Calculated properties

Ba7BiSb2O2 (I4/mmm), neutral Sb vacancy, 24-atom cell | r2SCAN+D3(BJ) (remark: doubtful) | mean density of states in a window of roughly ±0.4 eV centred on EF 0.553 states/eV per atom
Al4HfZr2C6 (R3m, No. 160), neutral hafnium vacancy, 52-site supercell | DFT (PBEsol) | mean density of states in a window of roughly ±0.4 eV centred on EF 0.276 states/eV per atom
Cu3SbS4 (Pmn21), Al substituting for Cu (site 2 of 2), 1 in 12 | HISS | mean density of states in a window of roughly ±0.4 eV centred on EF 0.052 states/eV per atom
CuFe2Ge2 (Pmma, No. 51), neutral copper vacancy, 30-site supercell | DFT (PBEsol) (remark: doubtful) | mean density of states in a window of roughly ±0.4 eV centred on EF 0.756 states/eV per atom | DOS spin polarization near EF -11.61 % | total spin magnetic moment of the cell 3.018 μ_B | maximum atom-resolved spin moment 1.168 μ_B
W4ZrTiMo2S16 (Amm2, No. 38) | GFN1-xTB (tight binding) (remark: doubtful: it relaxed to a cell whose proportions differ from the given one's by over 8%) | mean density of states in a window of roughly ±0.4 eV centred on EF 0.395 states/eV per atom | mixing enthalpy with respect to Pmm2 W2TiMoS8 and Pmm2 W2ZrMoS8 1.350 meV/atom
La6Te3SeS2 (C2/m, No. 12) | DFT (PBEsol) | mean density of states in a window of roughly ±0.4 eV centred on EF 0.509 states/eV per atom
tungsten(IV) oxide (WO2) (Fm-3m, No. 225), scandium substituting for tungsten, on 1 of 8 sublattice sites | DFT (PBEsol) | mean density of states in a window of roughly ±0.4 eV centred on EF 1.044 states/eV per atom
CrRu3 (Imm2) | TM | mean density of states in a window of roughly ±0.4 eV centred on EF 0.979 states/eV per atom
Co3Ni4Cu (P2/m, No. 10), neutral carbon interstitial defect, 32-site supercell | r2SCAN meta-GGA | mean density of states in a window of roughly ±0.4 eV centred on EF 0.947 states/eV per atom | DOS spin polarization near EF -69.10 % | total spin magnetic moment of the cell 30.83 μ_B | maximum atom-resolved spin moment 1.986 μ_B
Mn4BeSn7 (Cm, No. 8), near pair | HSE03 | mean density of states in a window of roughly ±0.4 eV centred on EF 0.464 states/eV per atom | DOS spin polarization near EF -33.48 % | total spin magnetic moment of the cell 26.87 μ_B | maximum atom-resolved spin moment 3.716 μ_B
RhZn7 (Fm-3m, No. 225) | OFR2 | mean density of states in a window of roughly ±0.4 eV centred on EF 0.341 states/eV per atom
FeNi6Ag (P4/mmm, No. 123) | optPBE-vdW | mean density of states in a window of roughly ±0.4 eV centred on EF 1.042 states/eV per atom | DOS spin polarization near EF -50.23 % | maximum atom-resolved spin moment 2.725 μ_B